{"formula": "Hf6ScGaN", "sg": "P3m1", "xc": "WC", "mean density of states in a window of roughly ±0.2 eV centred on EF [states/eV per atom]": 0.973}
{"formula": "Au4Ga3Pb3", "sg": "P3m1", "xc": "DFT-r2SCAN", "mean density of states in a window of roughly ±0.2 eV centred on EF [states/eV per atom]": 0.331}
{"formula": "Sn2Si4GeC", "sg": "Pm", "case": "+3.38% shear strain between [001] and [010]", "xc": "DFT-PBEsol", "mean density of states in a window of roughly ±0.2 eV centred on EF [states/eV per atom]": 0.137, "ΔE vs. the undeformed cell [meV/atom]": 3.436, "shear component of the stress tensor [GPa]": 1.574}
{"formula": "InSb", "sg": "P6_3/mmc", "xc": "SCAN", "mean density of states in a window of roughly ±0.2 eV centred on EF [states/eV per atom]": 0.492, "avg. Fermi velocity vF [10⁵ m/s]": 8.245}
{"formula": "ScBiS2", "sg": "C2/c", "xc": "DFT-PBEsol", "mean density of states in a window of roughly ±0.2 eV centred on EF [states/eV per atom]": 0.134}
{"formula": "NbCo3", "sg": "I4/mmm", "xc": "optPBE-vdW", "mean density of states in a window of roughly ±0.2 eV centred on EF [states/eV per atom]": 1.132, "avg. Fermi velocity vF [10⁵ m/s]": 2.418, "electron spin polarization in an energy window around EF [%]": -19.12, "highest spin magnetic moment among all atomic sites [Bohr magnetons]": 0.837, "MAE (positive for easy axis) [meV/atom]": 0.033, "uniaxial magnetocrystalline anisotropy constant Ku (positive for easy axis) [MJ/m³]": 0.451}
{"formula": "Nb3Ni4", "sg": "I4/mmm", "case": "lattice fixed to that of Nb3Pt4", "xc": "DFT-r2SCAN", "mean density of states in a window of roughly ±0.2 eV centred on EF [states/eV per atom]": 0.674}
{"formula": "Hf2TaS5Te", "sg": "P3m1", "case": "+1.6% biaxial strain parallel to (0001)", "xc": "HSE06+D3(BJ)", "mean density of states in a window of roughly ±0.2 eV centred on EF [states/eV per atom]": 0.280}